Y3Pt2Ag [Cmmm]
functional: r2SCAN
⟨V<sub>Bader</sub>⟩(Y): 15.2 Å3
⟨V<sub>Bader</sub>⟩(Pt): 29.8 Å3
⟨V<sub>Bader</sub>⟩(Ag): 26.2 Å3

Nb<sub>6</sub>RhW [Pm-3]
functional: r2SCAN
density of electronic states at ε<sub>F</sub>: 0.83 per eV per atom

KSe<sub>3</sub>Si [P-1]
functional: r2SCAN+rVV10 shifted to the HSE06 gap
n at 589 nm along the indicatrix axis 8° from the crystallographic c axis: 2.31
refractive index at 589 nm in a direction 26° from the b axis: 2.44
refractive index at 589 nm in a direction 46° from the a axis: 3.38

Rb3Ge2Br7 [P21/c]
functional: r2SCAN+rVV10
Bader partial charge averaged over Rb sites: 0.85 e
Bader partial charge averaged over Ge sites: 0.98 e
Bader partial charge averaged over Br sites: -0.64 e

La5MgCu4 [P4/mmm]
functional: r2SCAN
reflectance dip wavelength: 560 nm
reflectance R(λ<sub>dip</sub>): 51 %

Bi<sub>2</sub>Ge<sub>2</sub>InPt<sub>7</sub> [I4/mmm]
functional: r2SCAN
N(E<sub>F</sub>) with SOC: 0.55 per eV per atom

Cl<sub>6</sub>LiNa<sub>2</sub>Rh [R3]
functional: r2SCAN
atomic volume: 23.6 Å^3/atom

Tl3(SeO4)F [P-43m]
functional: r2SCAN
ΔE(VB1–VB2): 0.00 eV

AlP<sub>2</sub>Sc<sub>6</sub>Se<sub>3</sub> [C2/m]
functional: r2SCAN
optical reflectivity R at 450 nm: 31 %
optical reflectivity R at 550 nm: 34 %
optical reflectivity R at 633 nm: 40 %
optical reflectivity R at 650 nm: 41 %

Br<sub>6</sub>K<sub>2</sub>LaLi [P2<sub>1</sub>/c]
functional: r2SCAN+rVV10
atomic volume: 31.9 Å^3/atom

H<sub>2</sub>O<sub>8</sub>Se<sub>2</sub>Zn [P2<sub>1</sub>/c]
functional: r2SCAN
electron density-of-states effective mass: 0.55 m0
300 K effective density of conduction-band states N<sub>C</sub>: 1e+19 per cm³
energy separation to the next conduction band: 1.41 eV
effective mass (holes): 6.2 m0
hole DOS mass m<sub>dh</sub>: 7.9 m0
effective density of states in the valence band at room temperature: 5.5e+20 per cm³

ScAuGa [P-6m2]
functional: r2SCAN
shear modulus G: 53.1 GPa
modulus of elasticity: 137 GPa
negative ratio of transverse to axial strain: 0.29
ρ: 9.42 g/cc
incompressibility K: 107 GPa
universal anisotropic index: 0.23

Au<sub>5</sub>Ba<sub>2</sub>Ga<sub>3</sub> [P-4m2]
functional: r2SCAN
interband contribution to ε<sub>2</sub> at 0.5 eV: 47
interband contribution to ε<sub>2</sub> at 0.75 eV: 43
interband contribution to ε<sub>2</sub> at 1 eV: 38
interband contribution to ε<sub>2</sub> at 1.25 eV: 32
interband contribution to ε<sub>2</sub> at 1.5 eV: 32
interband contribution to ε<sub>2</sub> at 2 eV: 15

HfPt<sub>3</sub>Zn<sub>2</sub> [P-3m1]
functional: r2SCAN
small-sphere absorption in water over the 400–700 nm range: 24 μm²/μm³
small-sphere absorption in water over the 700–1350 nm range: 4.2 μm²/μm³

Sc2Pd2In [Immm]
functional: r2SCAN
magnitude of the Pd quadrupole coupling constant: 226 MHz
highest zero-field quadrupole resonance frequency of the Pd nuclei: 67.6 MHz
EFG tensor eigenvalue V<sub>zz</sub> for In: 16.1 ×10²¹ V/m²
η of the EFG at In: 0.54
magnitude of the In quadrupole coupling constant: 300 MHz
highest zero-field quadrupole resonance frequency of the In nuclei: 48.9 MHz

AsF<sub>8</sub>H<sub>2</sub>Tl [C2/m]
functional: r2SCAN
ΔE(VB1–VB2): 1.10 eV

LuHCl2 [P63/mmc]
functional: r2SCAN+rVV10
ΔE(VB1–VB2): 0.35 eV

Cl<sub>6</sub>FrH [C2/m]
functional: HSE06
calculated band-gap energy: 3.80 eV

In2TiTa2S6 [C2/m]
functional: r2SCAN
interband contribution to ε<sub>2</sub> at 0.5 eV: 33
interband contribution to ε<sub>2</sub> at 0.75 eV: 17
interband contribution to ε<sub>2</sub> at 1 eV: 9.3
interband contribution to ε<sub>2</sub> at 1.25 eV: 8.6
interband contribution to ε<sub>2</sub> at 1.5 eV: 8.3
interband contribution to ε<sub>2</sub> at 2 eV: 8.1

Au<sub>3</sub>Ge<sub>4</sub>La<sub>2</sub>Mg [P-4m2]
functional: r2SCAN
small-sphere absorption in water over the 400–700 nm range: 14 μm²/μm³
small-sphere absorption in water over the 700–1350 nm range: 6.2 μm²/μm³

CoRh6Ir [P4/mmm]
functional: r2SCAN
d ln M/d ln V: 0.88
incompressibility K: 272 GPa

BaIr2Si2 [I4/mmm]
functional: r2SCAN
average imaginary part of the interband relative permittivity (800–2500 nm): 17

β-PrZnPO [R-3m]
functional: r2SCAN
remark: 4f levels left out
pressure derivative of the band gap: 19.2 meV/GPa
calculated band gap volume deformation potential: -1.97 eV
calculated rate of change of the minimum vertical gap with the natural logarithm of volume: -1.97 eV
incompressibility K: 103 GPa

ordered Zr<sub>0.5</sub>Ti<sub>0.5</sub>I<sub>3</sub> [C2/m]
functional: r2SCAN+U+rVV10
enthalpy of formation: -1.06 eV/atom